amorphous 1:4:1 indium-gallium-zinc oxide, O atom (bonded to 1 In and 2 Ga; 3.93 Å from the defect) at an O vacancy holding one H (charge -1; as H on metal; the missing O was bonded to 1 In and 2 Ga; nearest metals In at 1.8 Å, Ga at 1.8 Å, Ga at 2.4 Å, Ga at 3.2 Å and Ga at 3.3 Å) / r²SCAN (remark: not checked against measurements; a learned potential made the glass; metals trap two of the electrons, and in HSE06 such forms are almost never as stable as charge +1; without the cell's charged background, about 0.2 eV higher per unit of positive charge; with the core hole its sign may differ) / initial-state O 1s binding-energy shift (relative to its element's mean in the defect-free film): -0.32 eV / initial-state O 1s binding-energy shift (relative to the same atom without the defect): -0.13 eV
amorphous Ga-Zn-O with Ga:Zn = 5:1, O atom (bonded to 3 Ga; 3.15 Å from the defect) at an O vacancy holding one H (charge +1; as H on metal; the missing O was bonded to 2 Ga and 1 Zn; nearest metals Ga at 2.0 Å, Ga at 2.0 Å, Zn at 2.6 Å, Ga at 3.1 Å and Ga at 3.3 Å) / r²SCAN (remark: not checked against measurements; a learned potential made the glass; without the cell's charged background, about 0.2 eV higher per unit of positive charge; with the core hole its sign may differ) / initial-state O 1s binding-energy shift (relative to its element's mean in the defect-free film): -0.22 eV / initial-state O 1s binding-energy shift (relative to the same atom without the defect): 0.10 eV
amorphous-phase InGaZnO4, O atom (neighbours Ga at 1.89 Å (which has 4 O), Zn at 1.91 Å (3 O), Zn at 2.09 Å (4 O), In at 2.33 Å (4 O); 3.5 Å from the defect) at an O vacancy holding one H (charge -1; as H on metal; the missing O was bonded to 3 In; nearest metals In at 1.7 Å, In at 1.8 Å, In at 2.2 Å, Zn at 3.1 Å and In at 3.2 Å) / r²SCAN (remark: not checked against measurements; a learned potential made the glass; it may ionize in a larger cell; metals trap two of the electrons, and in HSE06 such forms are almost never as stable as charge +1; without the cell's charged background, about 0.2 eV higher per unit of positive charge; with the core hole its sign may differ) / initial-state O 1s binding-energy shift (relative to its element's mean in the defect-free film): 0.49 eV / initial-state O 1s binding-energy shift (relative to the same atom without the defect): -0.41 eV
amorphous Ga-Zn-O with Ga:Zn = 1:1, O atom (bonded to 2 Ga and 1 Zn; 2.79 Å from the defect) at an O vacancy (charge 0; the missing O was bonded to 1 Ga and 2 Zn; nearest metals Ga at 1.4 Å, Zn at 1.5 Å, Zn at 1.8 Å, Ga at 3.3 Å and Ga at 3.4 Å) / r²SCAN (remark: not checked against measurements; a learned potential made the glass; with the core hole its sign may differ) / initial-state O 1s binding-energy shift (relative to its element's mean in the defect-free film): -0.40 eV / initial-state O 1s binding-energy shift (relative to the same atom without the defect): -0.05 eV
amorphous 2:1:3 indium-gallium-zinc oxide, O atom (bonded to 2 In and 2 Zn; 3.33 Å from the defect) at interstitial H (charge +1; as a hydroxyl; nearest metals Ga at 2.4 Å, In at 2.5 Å, Zn at 2.6 Å, Zn at 2.7 Å and In at 3.2 Å) / r²SCAN (remark: not checked against measurements; a learned potential made the glass; includes a lasting rearrangement of the glass; without the cell's charged background, about 0.2 eV higher per unit of positive charge; with the core hole its sign may differ) / initial-state O 1s binding-energy shift (relative to its element's mean in the defect-free film): -0.25 eV / initial-state O 1s binding-energy shift (relative to the same atom without the defect): -0.01 eV
amorphous 2:3:1 indium-gallium-zinc oxide, O atom (bonded to 2 In and 2 Ga; 3.52 Å from the defect) at an O vacancy (charge +2; the missing O was bonded to 4 In; nearest metals In at 2.2 Å, In at 2.4 Å, In at 2.6 Å, Ga at 2.7 Å and In at 2.8 Å) / r²SCAN (remark: not checked against measurements; a learned potential made the glass; without the cell's charged background, about 0.2 eV higher per unit of positive charge; with the core hole its sign may differ) / initial-state O 1s binding-energy shift (relative to its element's mean in the defect-free film): 0.04 eV / initial-state O 1s binding-energy shift (relative to the same atom without the defect): 0.09 eV
amorphous Ga-Zn-O with Ga:Zn = 2:1, O atom (bonded to 1 Ga and 2 Zn; 3.00 Å from the defect) at interstitial H (charge -1; as a hydroxyl; nearest metals Ga at 2.5 Å, Zn at 2.5 Å, Zn at 2.5 Å, Ga at 3.0 Å and Ga at 3.0 Å) / r²SCAN (remark: not checked against measurements; a learned potential made the glass; metals trap two of the electrons; includes a lasting rearrangement of the glass; without the cell's charged background, about 0.2 eV higher per unit of positive charge; with the core hole its sign may differ) / initial-state O 1s binding-energy shift (relative to its element's mean in the defect-free film): -0.63 eV / initial-state O 1s binding-energy shift (relative to the same atom without the defect): -0.25 eV
amorphous In-Ga-O with In:Ga = 1:1, O atom (bonded to 3 In and 1 Ga; to 2 In and 1 Ga without the defect; 3.05 Å from the defect) at an O vacancy with one H 3.4 Å away (charge -1; as H on metal; the missing O was bonded to 3 In and 1 Ga; the metals nearest to the vacant site are In at 1.5 Å, In at 2.0 Å, Ga at 2.2 Å, In at 3.3 Å and Ga at 3.6 Å) / r²SCAN (remark: not checked against measurements; a learned potential made the glass; metals trap two of the electrons, and in HSE06 such forms are almost never as stable as charge +1; without the cell's charged background, about 0.2 eV higher per unit of positive charge; with the core hole its sign may differ) / initial-state O 1s binding-energy shift (relative to its element's mean in the defect-free film): 0.35 eV / initial-state O 1s binding-energy shift (relative to the same atom without the defect): 0.38 eV
amorphous In-Ga-O with In:Ga = 2:1, O atom (bonded to 4 In; 2.86 Å from the defect) at an O vacancy holding one H (charge +1; as H on metal; the missing O was bonded to 4 In; nearest metals In at 2.2 Å, In at 2.2 Å, In at 2.4 Å, In at 2.6 Å and In at 3.6 Å) / r²SCAN (remark: not checked against measurements; a learned potential made the glass; without the cell's charged background, about 0.2 eV higher per unit of positive charge; with the core hole its sign may differ) / initial-state O 1s binding-energy shift (relative to its element's mean in the defect-free film): 0.56 eV / initial-state O 1s binding-energy shift (relative to the same atom without the defect): 0.23 eV
amorphous-phase Ga2O3, O atom (bonded to 3 Ga; 2.51 Å from the defect) at interstitial H (charge -1; as H on metal; nearest metals Ga at 1.6 Å, Ga at 1.8 Å, Ga at 2.8 Å, Ga at 2.9 Å and Ga at 3.0 Å) / r²SCAN (remark: not checked against measurements; a learned potential made the glass; usually not the lowest form at this charge; without the cell's charged background, about 0.2 eV higher per unit of positive charge; with the core hole its sign may differ) / initial-state O 1s binding-energy shift (relative to its element's mean in the defect-free film): 0.63 eV / initial-state O 1s binding-energy shift (relative to the same atom without the defect): 0.17 eV
amorphous Ga-Zn oxide (Ga:Zn = 1:5), O atom (bonded to 2 Ga and 2 Zn; 2.78 Å from the defect) at an O vacancy holding two H (charge +2; as one H on metal and a hydroxyl; the missing O was bonded to 4 Zn; nearest metals Zn at 1.9 Å, Zn at 2.0 Å, Zn at 2.4 Å, Zn at 2.7 Å and Zn at 3.5 Å) / r²SCAN (remark: not checked against measurements; a learned potential made the glass; without the cell's charged background, about 0.2 eV higher per unit of positive charge; with the core hole its sign may differ) / initial-state O 1s binding-energy shift (relative to its element's mean in the defect-free film): 0.35 eV / initial-state O 1s binding-energy shift (relative to the same atom without the defect): 0.18 eV
amorphous 4:1:1 indium-gallium-zinc oxide, O atom (bonded to 3 In and 1 Zn; 3.01 Å from the defect) at an O vacancy (charge 0; the missing O was bonded to 3 In; nearest metals In at 1.5 Å, In at 2.3 Å, In at 2.8 Å, In at 3.8 Å and In at 3.9 Å) / r²SCAN (remark: not checked against measurements; a learned potential made the glass; includes a lasting rearrangement of the glass; with the core hole its sign may differ) / initial-state O 1s binding-energy shift (relative to its element's mean in the defect-free film): -0.44 eV / initial-state O 1s binding-energy shift (relative to the same atom without the defect): 0.03 eV